First-principles data

Compound & Space group & Case & Method & Remark & Result \\
\hline
Ta3Nb4VC6N2 & Cm & - & r2SCAN & - & near-Fermi-level density of states (DOS, window half-width ≈ 0.4 eV) 0.617 states/eV per atom; enthalpy of mixing ΔH$_{mix}$ from the Cm end members Ta$_3$Nb$_4$VN$_8$ and Ta$_3$Nb$_4$VC$_8$ -4.471 meV per atom \\
Au$_2$PdSn$_3$ & P-3m1 & Zn-on-Pd substitution, with 25% zinc & LDA & - & near-Fermi-level density of states (DOS, window half-width ≈ 0.4 eV) 0.381 states/eV per atom \\
MoO3 & Pm-3m & - & PBE & - & near-Fermi-level density of states (DOS, window half-width ≈ 0.4 eV) 0.197 states/eV per atom \\
BW$_2$ & I4/mcm & neutral N at an interstitial site, calculated in a cell of 24 atoms & r2SCAN & - & near-Fermi-level density of states (DOS, window half-width ≈ 0.4 eV) 0.480 states/eV per atom \\
HfN$_2$Ti & P2/m & neutral Ti-site vacancy (site 1 of 2), calculated in a cell of 24 atoms & PBE & - & near-Fermi-level density of states (DOS, window half-width ≈ 0.4 eV) 0.335 states/eV per atom \\
C15b Laves phase CaMgNi$_4$ & - & - & PBEsol & - & near-Fermi-level density of states (DOS, window half-width ≈ 0.4 eV) 0.904 states/eV per atom \\
CaLi$_2$ & I4$_1$/amd & Na-on-Ca substitution, 1 in every 8 substituted & PBEsol+D3(BJ) & - & near-Fermi-level density of states (DOS, window half-width ≈ 0.4 eV) 0.699 states/eV per atom \\
C$_5$GeSi$_6$ & P1 & - & r2SCAN & - & near-Fermi-level density of states (DOS, window half-width ≈ 0.4 eV) 0.075 states/eV per atom \\
NaTh$_3$ & Pm-3m & neutral Na-site vacancy, calculated in a cell of 32 atoms & r2SCAN+SOC & - & near-Fermi-level density of states (DOS, window half-width ≈ 0.4 eV) 1.334 states/eV per atom \\
Fe$_6$Ge$_4$Li & R-3m & - & LAK & - & near-Fermi-level density of states (DOS, window half-width ≈ 0.4 eV) 0.354 states/eV per atom; spin polarisation near the Fermi level -11.59 %; maximum atom-resolved spin moment 2.591 μ_B \\
CaHg & Cmmm & In-on-Hg substitution, +1% biaxial strain in the (110) plane, 1/16 doping & PBEsol & - & near-Fermi-level density of states (DOS, window half-width ≈ 0.4 eV) 0.597 states/eV per atom \\
NiPd & R-3m & - & LDA & - & near-Fermi-level density of states (DOS, window half-width ≈ 0.4 eV) 1.511 states/eV per atom; spin polarisation near the Fermi level -52.72 %; maximum atom-resolved spin moment 0.759 μ_B \\
CaMn$_2$Sb$_2$ & P-3m1 & at a (0001) biaxial strain of -2.4%, indices referred to the ordered structure's axes & r2SCAN & doubtful & near-Fermi-level density of states (DOS, window half-width ≈ 0.4 eV) 0.185 states/eV per atom \\
IrRu & R-3m & Ni-on-Ru substitution, 1 in every 16 substituted & PBEsol & - & near-Fermi-level density of states (DOS, window half-width ≈ 0.4 eV) 0.940 states/eV per atom \\
HfPtSe3Te & P3m1 & P substituting for Se (site 2 of 3), under -1% of biaxial strain in the (0001) plane, 8.33% P & optB88-vdW & - & near-Fermi-level density of states (DOS, window half-width ≈ 0.4 eV) 0.296 states/eV per atom \\
Y3Au2 & P4/mbm & - & PW91 & - & near-Fermi-level density of states (DOS, window half-width ≈ 0.4 eV) 1.076 states/eV per atom \\
AgAlLi$_2$ & F-43m & - & PW91 & - & near-Fermi-level density of states (DOS, window half-width ≈ 0.4 eV) 0.342 states/eV per atom \\
NiRuSi$_4$ & P4/mmm & neutral antisite Si on the Ni sublattice, calculated in a cell of 24 atoms & PBE & - & near-Fermi-level density of states (DOS, window half-width ≈ 0.4 eV) 0.281 states/eV per atom \\
Li$_3$Te$_3$Tl & Pm-3m & Hg-on-Tl substitution, 1 in every 4 substituted & PBEsol & doubtful: the average over energy may be far from the value at the Fermi level itself, and can even change the other way & near-Fermi-level density of states (DOS, window half-width ≈ 0.4 eV) 0.372 states/eV per atom \\
LiTi3S6 & P-3m1 & neutral S vacancy (site 3 of 3), 40-atom cell & optB88-vdW & - & near-Fermi-level density of states (DOS, window half-width ≈ 0.4 eV) 0.459 states/eV per atom \\
TaNbCN & P3m1 & Se substituting for N, 25% Se & MS2 & doubtful: the average over energy may be far from the value at the Fermi level itself, and can even change the other way & near-Fermi-level density of states (DOS, window half-width ≈ 0.4 eV) 0.449 states/eV per atom \\
Ni$_{16}$Si$_7$Ta$_6$ G phase & - & - & LDA & - & near-Fermi-level density of states (DOS, window half-width ≈ 0.4 eV) 0.619 states/eV per atom \\
Fe5Co2Ni3 & P4/mmm & Zn substituting for Fe (next to 8 Co and 4 Fe), 20% Zn & r2SCAN & - & near-Fermi-level density of states (DOS, window half-width ≈ 0.4 eV) 0.670 states/eV per atom; spin polarisation near the Fermi level -57.57 %; total spin moment m$_s$ of the cell 16.33 μ_B; maximum atom-resolved spin moment 2.895 μ_B \\
LaY3P4 & I4/mmm & - & PBE & - & near-Fermi-level density of states (DOS, window half-width ≈ 0.4 eV) 0.123 states/eV per atom \\